First-principles data

Ti2GaC MAX phase in P63/mmc, Li substituting for Ga, 1 in 8 by PET-OMAD-S (machine-learned potential) → substitution energy 1.65 eV